Computed values

r2SCAN on r2SCAN+rVV10 geometries predicts that a surface Al atom (bonded to 5 O; 2.2 Å below the surface's top heavy atom) of clean amorphous Al2O3 surface (remark: one small patch, and a learned potential made the glass) has a ground-state Bader charge of Al of 2.49 e and a q_Bader(Al) with the core hole (hole charge included) of 2.93 e.

r2SCAN on r2SCAN+rVV10 geometries gives an Al atom (bonded to 3 C, and to N of the surface) of intact adsorbed AlMe3 on clean β-Si3N4(0001) surface (at a coverage of 0.67/nm²) (remark: the surface is metastable, as it has a lower form; at best metastable, as a reacted form is lower) a ground-state Bader charge of Al of 2.33 e, a q_Bader(Al) with the core hole (hole charge included) of 2.34 e and an extra electrons in the adsorbate's Bader volumes with the core hole relative to the ground state (overestimate of charge transfer) of 0.41.

r2SCAN on r2SCAN+rVV10 geometries gives a surface Al atom (bonded to 9 Al, and to Mo of the adsorbate; level with the adsorbate-free surface's top heavy atom) beside the adsorbed product of the step MoOCl4 → MoOCl3* + Cl* on pristine aluminum (111) substrate (at a coverage of 0.91/nm²) (remark: the product may have lower forms) a ground-state Bader charge of Al of 0.48 e and a q_Bader(Al) with the core hole (hole charge included) of -1.25 e.

r2SCAN on r2SCAN+rVV10 geometries predicts that a surface Al atom (bonded to 6 Ni and 2 Al, and to 2 F of the adsorbate; 0.2 Å above the adsorbate-free surface's top heavy atom) beside reacted XeF2 (split into Xe (with no bond to the surface) and 2 × F (on Al)) on bare NiAl(110) (coverage 1.08 per nm²) (remark: other products may be lower) has a ground-state Bader charge of Al of 1.98 e and a q_Bader(Al) with the core hole (hole charge included) of 0.98 e.

r2SCAN on r2SCAN+rVV10 geometries predicts that a surface Al atom (bonded to 3 N, and to F of the adsorbate; 0.1 Å below the adsorbate-free surface's top heavy atom; one of 2 alike) beside reacted SiF4 (split into F3Si (on Al and N) and F (on Al)) on AlN(10-10) (clean surface) (at a coverage of 1.08/nm²) (remark: other products may be lower) has a ground-state Bader charge of Al of 2.41 e, a q_Bader(Al) with the core hole (hole charge included) of 2.72 e and an initial-state ΔBE(Al 2p3/2) range across like atoms (max − min) of 0.17 eV.

r2SCAN on r2SCAN+rVV10 geometries gives a surface Al atom (bonded to 6 Ru and 4 Al, and to W of the adsorbate; 0.1 Å below the adsorbate-free surface's top heavy atom; one of 2 alike) beside reacted WCl6 (split into Cl4W (on Al and Ru) and 2 × Cl (on Al and Ru)) on RuAl(110) (clean surface) (at a coverage of 1.00/nm²) (remark: other products may be lower) a ground-state Bader charge of Al of 1.87 e and a q_Bader(Al) with the core hole (hole charge included) of 0.42 e.

r2SCAN+rVV10 predicts that single Al atom on freestanding GaSe monolayer with one Se vacancy in the top Se layer (adsorption geometry, approach from the underside) has a net atomic charge of Al from Bader analysis of 0.79 e, a Hirshfeld atomic spin moment, Al of 0.00 μ_B, a net magnetic moment (spin) of 1 μ_B and a shortest Al–Se interatomic distance of 2.80 angstrom.

r2SCAN meta-GGA predicts that Al migration by the interstitial mechanism in Ta4N5 (I4/m) has an aluminum Bader net charge in the minimum-energy state of 2.53 e, a magnetic moment of Al in the lowest-energy state of 0.0 μ_B, a defect-induced volume change upon relaxation, lowest-energy state of 3.8 Å^3 and a d_min(Al-N) in the lowest-energy configuration of 2.03 angstrom.